Computed values

formula, symmetry, case, method, remark, formation energy E_f [eV]
ScZn2SbO6, No. 146, "neutral Zn vacancy (site 2 of 2), 40-atom cell, from the pure elements", r2SCAN, -, 6.07
CaLa2CBi, No. 123, "neutral C vacancy, 30-atom cell, from the pure elements", r2SCAN, -, 1.20
La3CdAlS7, No. 173, "neutral S vacancy (site 1 of 3), 24-atom cell, from the pure elements", PET-OMAD-S (machine-learned potential), -, 2.84
ScPtPd2, No. 123, "neutral Pd-on-Sc antisite defect, 32-atom cell, from the pure elements", PBEsol, -, 3.91
Ta2RuSi2, No. 12, "neutral Si vacancy, 30-atom cell, from the pure elements", optB86b-vdW, doubtful: it includes the strain energy of another functional's geometry, 3.14
Sc2Au3In, No. 164, "neutral Au-on-In antisite defect, 36-atom cell, from the pure elements", MACE-MPA-0 (machine-learned potential), -, 0.13
MgLa3O, No. 221, "neutral Mg-on-La antisite defect, 40-atom cell, from the pure elements", PBEsol, doubtful, 0.95
W2SeTe3, P-6m2, "neutral Se-on-Te antisite (site 2 of 3), 48-atom cell, from the pure elements", PET-OMat-S (machine-learned potential), doubtful: it includes the strain energy of another functional's geometry, -0.74
PtNi3Si2, P4mm, "neutral Ni vacancy (13-fold site), 24-atom cell, from the pure elements", WC, doubtful: it includes the strain energy of another functional's geometry, 1.23
ZrRuFeSn, No. 216, "neutral Sn vacancy, 32-atom cell, from the pure elements", LDA, doubtful: it includes the strain energy of another functional's geometry, 5.86
TiNiSi4, No. 12, "neutral Ti vacancy, 36-atom cell, from the pure elements", r2SCAN, -, 2.99
La2Zn4InGa3, No. 115, "neutral Zn interstitial, 30-atom cell, from the pure elements", r2SCAN, doubtful, 2.17
MgCd2S3, No. 8, "neutral Mg vacancy (site 2 of 2), 36-atom cell, from the pure elements", LDA, doubtful: it includes the strain energy of another functional's geometry, 6.00
Pb4SeTe3, No. 65, "neutral Pb vacancy (next to 2 Se and 4 Te), 32-atom cell, from the pure elements", r2SCAN, -, 2.36
Y2NiGe3, No. 191, "neutral Ni vacancy, 24-atom cell, from the pure elements", PBEsol, -, 0.89
Ta6W5Ru, No. 71, "neutral W vacancy (site 1 of 3), 24-atom cell, from the pure elements", r2SCAN, -, 2.96
Mo3VS6Se2, No. 187, "neutral Se vacancy, 36-atom cell, from the pure elements", SevenNet-l3i5 (machine-learned potential), doubtful: it includes the strain energy of another functional's geometry, 1.24
ZrSi2-type hafnium digermanide, -, "neutral Ge-on-Hf antisite defect, 30-atom cell, Hf-rich", r2SCAN, doubtful: it includes the strain energy of another functional's geometry, 4.62
ScPd5In4, P4/mmm, "neutral O interstitial, 40-atom cell, from the pure elements", WC, doubtful: it includes the strain energy of another functional's geometry, -3.64
Ta3Pd, Pm-3n, "neutral Pd vacancy, 32-atom cell, Pd-rich", PBEsol, -, 4.11
Nb6O, No. 12, "neutral Nb vacancy (site 2 of 2), 28-atom cell, Nb-rich", r2SCAN+SOC, doubtful: it includes the strain energy of another functional's geometry, 3.20
Ir3Ni, No. 47, "neutral Ni-on-Ir antisite defect (next to 10 Ir and 2 Ni), 32-atom cell, Ir-rich", r2SCAN+SOC, doubtful: it includes the strain energy of another functional's geometry, 0.22
Ta3Nb8, No. 12, "neutral Nb vacancy (next to 7 Nb and 1 Ta), 33-atom cell, Ta-rich", PBEsol, -, 3.02
Sn4GeTe5, No. 12, "neutral Sn-on-Te antisite defect (site 3 of 3), 30-atom cell, from the pure elements", PBEsol, doubtful, 0.94